Simulation summary

CaAu2GaGe [P4/nmm], (100) surface, 8.6 Å film | PBEsol | surface energy 0.93 J m⁻²